crystal, system, theory, remark, result
reaction Ti(N(CH3)2)4(g) + 2 SiH2I2(g) → TiSi2(s) + 4 CH3NCH2(g) + 2 H2(g) + 4 HI(g), -, optB88-vdW//rev-vdW-DF2, "this method missed its lab check, putting depositions too far uphill", "ΔE_el for the reaction 7.78 eV; free energy change of the reaction at 200 °C, 1 bar of each gas 2.49 eV; free energy change of the reaction at 300 °C, 1 bar of each gas 1.57 eV; free energy change of the reaction at 400 °C, 1 bar of each gas 0.63 eV"
electron-attachment-induced dissociation of gaseous IO into O⁻ and a neutral iodine atom, -, B2GP-PLYP-D3(BJ)//ωB97X-D3(BJ), not checked against measurements, reaction threshold energy from thermochemistry at 0 K 0.66 eV
"bare Si(100), with buckled dimers (p(2×2))", "one impact of a neutral 25 eV Ar atom, incident along the normal, aimed at a point 0.1 Å from the middle of the widest gap between the top atoms, on a line that passes 2.00 Å from Si 1.4 Å below the top and 0.10 Å from Si 2.7 Å below the top, slab at 0 K, at the moment of the greatest force on the projectile", DFT-r2SCAN, "not checked against measurements; one trajectory, not a mean", potential energy with respect to the substrate at rest and the projectile at infinite separation 13.47 eV
MgO, "copper interstitial, most stable configuration on the diffusion path", DFT-HSE06, not checked against measurements, "principal value of the isotropic elastic dipole tensor, P, for q = +1 and E_F = E_VBM (positive = expansive) 21.4 eV"
GaAs, "complex formed by a vacancy on the gallium sublattice and a hydrogen interstitial, charge -1, spin 1/2, about Cs symmetry, nucleus: Ga with 4 As at 2.43 to 2.47 Å, 2.43 Å from the atom with the most spin, mean of 2 alike", DD-PBE0 on HSE06 geometries, probably depends on the cell's size, net unpaired spin inside the atomic Voronoi polyhedron 0.006 electrons
amorphous ternary oxide containing gallium and zinc in a mole ratio of 1 to 2, "Ga atom (bonded to 5 O; 3.86 Å from the defect) at interstitial H (charge +1; as a hydroxyl; nearest metals Ga at 2.4 Å, Zn at 2.5 Å, Zn at 2.6 Å, Ga at 2.8 Å and Zn at 3.1 Å)", DFT-r2SCAN, "not checked against measurements; a learned potential made the glass; without the cell's charged background, about 0.2 eV higher per unit of positive charge; with the core hole its sign may differ", "Ga 1s binding energy shift without final-state effects, relative to the Ga average in the defect-free film 0.47 eV; ΔE_B(Ga 1s, initial state) with respect to the same site in the defect-free cell 0.02 eV"
bare Ru(0001) surface, "reaction MoO2Cl2 → MoO2Cl* + Cl* at a full inhibitor layer of (dimethylamino)trimethylsilane (bound by SiMe3(NMe2) → SiC5H14N* + ½ H2; 1.9 per nm²), 1.57 nm² slab cell, gas phase at 10 Pa", transition-state theory on rev-vdW-DF2//r²SCAN+rVV10, "not checked against measurements; a lower path may exist; from a constrained structure, not a true saddle; the inhibitors move aside, over an unknown barrier; the rate leaves out the wait in a deeper state, so may be far too fast; the top may be a constrained point on the way into the layer; with estimated vibrations", "common logarithm of the net per-site reaction rate in s⁻¹ at 250 °C, competition from other reactions ignored 1.9; common logarithm of the net per-site reaction rate in s⁻¹ at 400 °C, competition from other reactions ignored 1.4; common logarithm of the net per-site reaction rate in s⁻¹ at 550 °C, competition from other reactions ignored 0.9"
aqueous wet-etch step in which two HF together break the Mo-O bond of the MoO3 model MoO2(OH)-OMoO2OH, "3 additional explicit water molecules, 1 M preassociated etchant, incoming ligand binds to the metal first", ωB97M-V/SMD//B3LYP-D4, "this method missed its lab check; includes the metal's uptake of water; the metal may hold too few waters; forms with a further bridge, which can be much lower, were left out", "free energy of the pre-reaction complex with respect to the isolated reactants at 25 °C 28.6 kJ mol⁻¹; first transition-state free energy referenced to the reactants at infinite separation (molybdenum–fluorine bond formation, 25 °C) 39.3 kJ mol⁻¹; free energy of intermediate 1 (bond not yet cleaved, new ligand other than water bound to the metal) at 25 °C with respect to the separated reactants -0.7 kJ mol⁻¹; free energy of the Mo–F bond-forming/H-transfer transition state TS2 at 25 °C relative to the reactants at infinite separation 5.6 kJ mol⁻¹; Gibbs free energy of the second intermediate (bond intact, new non-water ligand on the metal) relative to the separated reactants at 25 °C -23.0 kJ mol⁻¹; free energy of the H-transfer transition state TS3 relative to the isolated reactants at 25 °C -13.5 kJ mol⁻¹"
AlMe2(OiPr) adsorbed on bare AlN(10-10), "adsorbed as the whole molecule, 0.59 per square nanometre", r²SCAN+rVV10 in VASP, "not checked against measurements; counts from the monomer, though the vapour can be largely dimers; at best metastable, as a reacted form is lower in r2SCAN+rVV10", binding energy to the surface (negative if bound) -4.15 eV
reaction CF2BrI(g) + e⁻ → CF2I⁻(g) + Br(g), -, ωB97M-V//ωB97X-D3(BJ), not checked against measurements, reaction threshold energy from thermochemistry at 0 K 0.11 eV
N dangling bond (backed by three Ga) with added H near the interface of Al2O3 on GaN(0001), "1.2 Å from the Al2O3/N-face GaN(000-1) interface (interface 2), on the GaN side", DFT-r2SCAN, one site in one model; a lower structure may be missing; not checked against measurements, "energy released on binding a free H atom, with the defect in charge state 0 both before and after 4.75 eV; hydrogen binding energy referenced to the free atom (Fermi energy at the GaN valence-band maximum, positive if favourable) 4.75 eV; hydrogen binding energy referenced to the isolated atom (Fermi energy at the center of the GaN bandgap, positive if favorable) 4.32 eV; H binding energy E_b (free-atom reference, positive if bound, E_F at the GaN CBM) 3.14 eV"
single W adatom on α-cristobalite SiO2(101) with 4.9 NH2 per nm², "adsorption only, no surface reaction", HSE06+D3(BJ)//r²SCAN+rVV10, "the same calculation in r2SCAN+rVV10 missed its lab check; may include a change of the surface itself; rests on an intact structure that is metastable against reacting with the surface; the surface is metastable, as it has a lower form", binding energy relative to the free atom (positive = bound) 1.02 eV